Simulation summary

Q: What does transition-state theory with Eckart tunneling on PBE0-D3(BJ)//ωB97X-D3(BJ) give for the gas-phase reaction BBr2Cl + HCl → BBrCl2 + HBr (remark: the same calculation in ωB97M-V missed its lab check on rates)?
A: The log10 of the bimolecular rate constant in cm³/(molecule·s) at 100 °C (high-pressure limit) is -22.6, the log10 of the bimolecular rate constant in cm³/(molecule·s) at 200 °C (high-pressure limit) is -20.5, the log10 of the bimolecular rate constant in cm³/(molecule·s) at 300 °C (high-pressure limit) is -19.2 and the log10 of the bimolecular rate constant in cm³/(molecule·s) at 400 °C (high-pressure limit) is -18.2.

Q: What does DD-PBE0 on HSE06 geometries give for a S substitutional on O in HfZrO4 (HZO) (No. 7) (polar orthorhombic phase, Hf and Zr in alternate (001) planes, charge -1, spin 1/2, on the O site with 1 Hf and 2 Zr at a mean 2.11 Å, about C1 symmetry, nucleus: Zr with 6 O at 2.10 to 2.38 Å and 1 S at 2.37 Å, with the most spin)?
A: The local spin population from Voronoi analysis is 0.378 electrons.

Task: estimate the DFT-HSE06 result for H at an O vacancy near the interface of SiO2 with Si-strained Si0.75Ge0.25(001) (1.8 angstroms inside the SiO2 (amorphous) from interface 1) (remark: one site in one model; not checked against measurements).
Answer: hydrogen binding energy relative to the interstitial 5.4 Å inside amorphous SiO2, with the Fermi level at the Si0.75Ge0.25 valence band maximum (positive if bound) 1.23 eV

Q: What does PBEsol on rescaled r2SCAN geometries give for the Si-C pair (Si on Mo's site and interstitial C) in Mo (Im-3m) (108-site supercell) (remark: not checked against measurements; the interaction reaches far, so further shells and periodic images may matter; only an order of magnitude, with no vibrational entropy)?
A: The common logarithm of the equilibrium pair formation constant at 100 °C (pairs over the product of unbound solutes, each normalised per host atom, at infinite dilution) is 8.9 and the common logarithm of the equilibrium pair formation constant at 400 °C (pairs over the product of unbound solutes, each normalised per host atom, at infinite dilution) is 5.1.

Q: What does RPBE give for a regular Ga-O bond near the interface of SiO2 on the polar faces of GaN (0.0 Å into the GaN from interface 1, the Ga face, (0001), of GaN against SiO2, total charge 0, reaction: Ga-O + H2O → Ga-OH + H-O) (remark: one path at one site in one model; not checked against measurements)?
A: The energy of the reaction-path starting point relative to the neutral site and H2O at infinite separation is -0.71 eV and the apparent activation energy relative to the separated neutral site and gas-phase H2O is -0.61 eV.

Q: What does r2SCAN with a full core hole give for the O atom (of those within 4 Å) whose 1s level changes most at an O vacancy (charge +2) in amorphous In-Ga-Zn oxide (In:Ga:Zn = 3:1:1) (remark: such values missed their lab check; a learned potential made the glass; some sites aren't minima in HSE06; some sites include a lasting rearrangement of the glass)?
A: The mean O K-edge absorption onset over 34 sites (cross-section threshold 0.25 Mb, 1 eV broadening, calibrated to the measured ZnO peak) is 531.71 eV, the minimum O K-edge absorption onset over 34 sites (cross-section threshold 0.25 Mb, 1 eV broadening, calibrated to the measured ZnO peak) is 530.79 eV, the 34-site maximum of the O K-shell photoabsorption threshold Eth (0.25 Mb crossing, 1 eV smearing, calibrated to the experimental ZnO peak position) is 532.68 eV, the standard deviation (1σ) of the O K-edge absorption onset over 34 sites is 0.48 eV and the O K-edge onset for O bonded to 2 In + 1 Ga + 1 Zn (σ = 0.25 Mb, 1 eV broadening, calibrated to expt. ZnO peak, avg. of 5 sites) is 531.81 eV.

Q: What does DFT-r2SCAN give for a Ga atom (neighbours O at 1.85, 1.89 and 1.92 Å; H at 1.56 Å; nearest metal In at 3.05 Å; 1.56 Å from the defect) at an O vacancy holding one H (charge 0; as H on metal; the missing O was bonded to 2 In and 1 Ga; nearest metals In at 2.1 Å, Ga at 2.2 Å, In at 2.4 Å, Zn at 3.8 Å and In at 3.9 Å) in amorphous phase of In-Ga-Zn-O with 10:1:1 cation stoichiometry (remark: not checked against measurements; a learned potential made the glass; it may ionize in a larger cell; this method's Ga and In couplings were 30 to 70% too small in two measured radicals; the isotropic part lacks core polarization; this form is never the stable one in HSE06)?
A: The isotropic component of the ⁶⁹Ga hyperfine coupling tensor is 98.0 MHz, the gallium-69 principal hyperfine value of least magnitude is 91.0 MHz, the gallium-69 principal hyperfine parameter A of intermediate magnitude is 93.0 MHz and the ⁶⁹Ga hyperfine principal value (largest in magnitude) is 111 MHz.

Task: estimate the PW6B95-D3(BJ)//ωB97X-D3(BJ) result for the product complex of the gas-phase oxygen transfer Ir(CH2CHCH2)(CO)2 + N2O → IrO(CH2CHCH2)(CO)2 + N2 (spin multiplicity 1) (remark: not checked against measurements; spin-contaminated).
Answer: H(298 K) − ΣH(free reactants, 298 K) 82.1 kJ/mol

Task: estimate the transition-state theory on PBEsol with r2SCAN+rVV10's prefactor result for a single Au atom adsorbed on the W(110) surface at a biaxial tensile strain of 3% (remark: not checked against measurements).
Answer: hopping rate per path in the easiest direction at 25 °C 2.9e+07 s⁻¹, hopping rate per path in the easiest direction at 100 °C 2.4e+08 s⁻¹, hopping rate per path in the easiest direction at 250 °C 2.6e+09 s⁻¹ and hopping rate per path in the easiest direction at 400 °C 1e+10 s⁻¹

Q: What does HISS give for H at an O vacancy near the interface of SiO2 with the polar faces of 4H-SiC (2.6 Å from interface 1 on the amorphous SiO2 side, Si-face (0001) 4H-SiC/SiO2 interface) (remark: one site in one model; the passivant doesn't stay bonded at the defect; the same calculation in HSE06 missed its lab check)?
A: The trap energy ET − EV for the +1/0 transition, with EV of 4H-SiC is 1.70 eV and the trap energy ET − EV for the 0/-1 transition, with EV of 4H-SiC is 3.02 eV.

Q: What does DFT-HSE06 give for V_Si near the Si3N4/Si(001) interface (1.2 Å inside Si, measured from interface 1, 2 N + 2 Si bonded) (remark: one site in one model; the defect moves or rebonds away from this site; its rebonding leaves an atom further out short of a bond)?
A: The net magnetic moment (spin only) in charge state 0 is 0.00 μB and the shortest interatomic distance across the vacant site, N-Si, for charge state q = 0 is 1.65 Å.

Q: What does rev-vdW-DF2 give for an ordered monolayer of the carboxylic acid C12H24O2 (R-COOH → RCOO* + ½ H2, R = undecyl) on pristine (110) face of RuAl (coverage 3.19 molecules nm⁻², 2 per surface cell) (remark: this kind of calculation missed its lab check; r2SCAN+rVV10's magnetism here may be an artefact; such changes were mostly too negative)?
A: The overlayer-induced change in work function ΔW is -1.16 eV.

Task: estimate the HSE06 on r2SCAN geometries result for an In atom (bonded to 5 O; 2.68 Å from the defect) at interstitial H (charge -1; as a hydroxyl; nearest metals Zn at 2.5 Å, In at 2.7 Å, In at 2.9 Å, In at 2.9 Å and In at 3.1 Å) in non-crystalline In-Zn oxide of metal composition In:Zn = 5:1 (remark: such values missed their lab check, which had only other elements; a learned potential made the glass; it may ionize in a larger cell; metals trap two of the electrons, and in HSE06 such forms are almost never as stable as charge +1; includes a lasting rearrangement of the glass).
Answer: ¹¹⁵In quadrupolar coupling constant C_Q 337 MHz

Q: What does DFT-r2SCAN give for cubic ZnS (F-43m) doped with Al on 3.12% of the Zn sites (8.0×10²⁰ cm⁻³) (host at its undoped r2SCAN lattice constants, with an ordered array of neutral impurities) (remark: the same calculation in HSE06 missed its lab check)?
A: The Δm*_opt/m*_opt due to SOC (rigid-band undoped host, same electron count) is 0.0 %.

Task: estimate the LAK on r2SCAN geometries result for a Ga atom (bonded to 4 O at 1.81 to 1.86 Å) in amorphous In-Ga-Zn oxide (In:Ga:Zn = 1:2:1) (defect-free, quenched sample 5) (remark: such values missed their lab check; a learned potential made the glass).
Answer: quadrupole interaction constant C_Q of the ⁷¹Ga nucleus -10.4 MHz

Q: What does harmonic transition-state theory on optB88-vdW//rev-vdW-DF2 give for the reaction Ir(EtCp)(chd)* + H* → Ir(chd)* + EtCpH* on Ir(211) (EtCpH: 1-ethylcyclopentadiene, chd: 1,3-cyclohexadiene) (remark: the same calculation in rev-vdW-DF2 missed its lab check on barriers; an adsorbate's ring lies on the surface, and has nearly left its metal; close to its periodic image, so may depend on the cell's size; a lower path, on which other bonds change too, may exist; a much lower path may exist; only an estimate, as no saddle converged)?
A: The base-10 logarithm of the per-site forward rate constant in s⁻¹ at 200 °C and unit coverages is -9.3, the base-10 logarithm of the per-site forward rate constant in s⁻¹ at 300 °C and unit coverages is -5.3 and the base-10 logarithm of the per-site forward rate constant in s⁻¹ at 400 °C and unit coverages is -2.4.